RbMgAsS3 in P21/m was studied in r2SCAN+rVV10, where its average Bader charge of Rb equals 0.83 e, its average Bader charge of Mg equals 1.66 e, its average Bader charge of As equals 0.90 e and its average Bader charge of S equals -1.13 e.